DFT results

[LDA] rutile TiO2 with 1 Mg_Ti and 1 V_O per 8-f.u. cell, (110) layer lattice-matched by strain to MoO2, lowest in energy of the arrangements tried, space group P1, parent rutile cell axes with a ≤ b (remark: not checked against measurements; for one orientation of the dopants; the film keeps a shear from its dopants' order): cell length a = 4.733 Å, cell length b = 4.747 Å, unit-cell edge length c = 2.758 Å
[r²SCAN+rVV10] hexagonal wurtzite ZnO having Na on 8.33% of its cation sites and compensating vacancies on 4.17% of its O sites, σ = 0, single SQS configuration, Zn44Na4O46 (remark: not checked against measurements): a-axis lattice parameter = 3.256 Å, cell parameter c = 5.237 Å
[LDA] rock salt AlN with Li on 16.7% of the cation sites and P on 16.7% of the cation sites, stress-free, one quasi-random Al32Li8P8N48 cell (remark: not checked against measurements): a-axis lattice parameter = 4.021 Å
[PBEsol] rocksalt-structured GaN with 8.33% of its cation sites taken by Be and 8.33% by Hf, σ = 0, single SQS configuration, Ga40Be4Hf4N48 (remark: not checked against measurements): a-axis lattice parameter = 4.254 Å
[HSE06] polar orthorhombic (Pca21) HfO2 with Mg on 6.25% of the cation sites and W on 6.25% of the cation sites, stress-free, one quasi-random Hf28Mg2W2O64 cell (remark: not checked against measurements): a-axis lattice parameter = 5.244 Å, b-axis length = 5.012 Å, cell parameter c = 5.050 Å
[r²SCAN+rVV10] magnesium and tantalum co-doped zinc blende GaN, 8.33 at.% Mg and 4.17 at.% Ta on the cation sublattice, σ = 0, single SQS configuration, Ga42Mg4Ta2N48 (remark: not checked against measurements): a-axis lattice parameter = 4.522 Å
[LDA] rock salt Al0.75Sc0.25N with Hf on 4.17% of the cation sites and C on 4.17% of the anion sites, stress-free, one quasi-random Al34Sc12Hf2C2N46 cell (remark: not checked against measurements): a-axis lattice parameter = 4.172 Å
[PBEsol] Mg-Si co-doped h-BN-like AlN (8.33% Mg, 8.33% Si of cation sites), constrained to be planar, lattice-matched in plane to wurtzite (0001), biaxially strained by -3%, one SQS supercell (Al40Mg4Si4N48) (remark: not checked against measurements): a-axis lattice parameter = 3.025 Å, cell parameter c = 4.645 Å
[r²SCAN+rVV10] Zr-substituted perovskite PbTiO3 (2 Zr on Ti sites per 8 formula units), single SQS realization in space group P4mm, no external stress, a ≤ b ≤ c in the pseudocubic frame (remark: not checked against measurements; functionals give different forms of the perovskite cell): cell length a = 3.932 Å, cell length b = 3.932 Å, unit-cell edge length c = 4.257 Å, cell volume per formula unit = 65.83 Å³, mean angle subtended at a shared anion by adjacent octahedral cations = 165.7 degrees
[PBEsol] Ca-Hf co-doped h-BN-like GaN (16.7% Ca, 16.7% Hf of cation sites), constrained to be planar, lattice-matched in plane to wurtzite (0001), biaxially strained by +2%, one SQS supercell (Ga32Ca8Hf8N48) (remark: not checked against measurements): a-axis lattice parameter = 3.416 Å, cell parameter c = 4.810 Å
[PBEsol] polar orthorhombic (Pca21) Hf0.5Zr0.5O2 with Se on 6.25% of the anion sites, stress-free, one quasi-random Hf16Zr16O60Se4 cell (remark: not checked against measurements): a-axis lattice parameter = 5.292 Å, b-axis length = 5.161 Å, cell parameter c = 5.098 Å
[LDA] rocksalt-structured Al0.75Sc0.25N with 2.08% of its cation sites taken by Mg and 2.08% by Hf, σ = 0, single SQS configuration, Al34Sc12HfMgN48 (remark: not checked against measurements): a-axis lattice parameter = 4.156 Å
[r²SCAN+rVV10] perovskite NaTaO3, (111) film at 0% biaxial strain, space group P21/c, pseudocubic axes a ≤ b ≤ c (remark: not checked against measurements; functionals give different space groups): cell length a = 3.857 Å, cell length b = 3.857 Å, unit-cell edge length c = 3.877 Å, cell volume per formula unit = 57.67 Å³, mean angle subtended at a shared anion by adjacent octahedral cations = 155.2 degrees, maximum deviation of the cell angles from 90° = 0.3 degrees
[LDA] a (100) superlattice of rutile TiO2 and SnO2, 7 and 1 cation planes in turn, stress-free, space group P2/m, the ideal rutile cell's axes (remark: not checked against measurements; the rutile cell can't hold a distortion that may lower it): cell length a = 4.580 Å, cell length b = 4.572 Å, unit-cell edge length c = 2.951 Å, cell volume per formula unit = 30.90 Å³
[PBEsol] sodium and indium co-doped zinc blende ZnO, 25 at.% Na and 25 at.% In on the cation sublattice, σ = 0, single SQS configuration, Zn24Na12In12O48 (remark: not checked against measurements): a-axis lattice parameter = 4.769 Å
[LDA] rocksalt-structured Al0.75Sc0.25N with 8.33% of its cation sites taken by Mg and 8.33% by Si, σ = 0, single SQS configuration, Al28Sc12Si4Mg4N48 (remark: not checked against measurements): a-axis lattice parameter = 4.143 Å
[LDA] Pca2₁ ZrO2 with 12.5% Y on cation sites, compensated by vacancies on 3.12% of O sites, (001) film, equibiaxial strain 0%, one SQS realization, cell contents Zr28Y4O62 (remark: not checked against measurements; a more distorted form of the stress-free polar phase is lower): a-axis lattice parameter = 5.220 Å, b-axis length = 5.056 Å, cell parameter c = 5.102 Å
[PBEsol] (110)-stacked superlattice of perovskite-structured SrTiO3 and SrHfO3, 2/2 superlattice, fully relaxed, space group Pc, pseudocubic axes with a ≤ b (remark: not checked against measurements): cell length a = 3.977 Å, cell length b = 3.977 Å, unit-cell edge length c = 4.026 Å, cell volume per formula unit = 63.68 Å³, mean angle subtended at a shared anion by adjacent octahedral cations = 161.6 degrees
[LDA] magnesium and silicon co-doped zinc blende Al0.67Sc0.33N, 4.17 at.% Mg and 4.17 at.% Si on the cation sublattice, σ = 0, single SQS configuration, Al28Sc16Si2Mg2N48 (remark: not checked against measurements): a-axis lattice parameter = 4.498 Å
[r2SCAN] Pca2₁ HfO2 with Ca on 3.12% and Mo on 3.12% of the cation sites, σ = 0, single SQS configuration, Hf30CaMoO64 (remark: not checked against measurements): a-axis lattice parameter = 5.256 Å, b-axis length = 5.035 Å, cell parameter c = 5.067 Å
[r²SCAN+rVV10] perovskite BaZrO3 with 1 Bi for Ba and 1 K for Ba in 8 formula units, lowest arrangement found, stress-free, space group Pm, pseudocubic axes a ≤ b ≤ c (remark: not checked against measurements): cell length a = 4.166 Å, cell length b = 4.191 Å, unit-cell edge length c = 4.199 Å, cell volume per formula unit = 73.31 Å³, mean angle subtended at a shared anion by adjacent octahedral cations = 170.7 degrees, maximum deviation of the cell angles from 90° = 0.3 degrees
[LDA] rocksalt-structured GaN with 25% of its cation sites taken by Zn and 25% by Sn, σ = 0, single SQS configuration, Ga24Zn12Sn12N48 (remark: not checked against measurements): a-axis lattice parameter = 4.364 Å
[LDA] Li-P co-doped h-BN-like GaN (12.5% Li, 12.5% P of cation sites), constrained to be planar, σ = 0, single SQS configuration, Ga36Li6P6N48 (remark: not checked against measurements): a-axis lattice parameter = 3.252 Å, cell parameter c = 4.560 Å
[PBEsol] Ga-doped rocksalt ZnO with Ga on 4.17% of cation sites and charge-compensating cation vacancies on 2.08%, σ = 0, single SQS configuration, Zn45Ga2O48: a-axis lattice parameter = 4.260 Å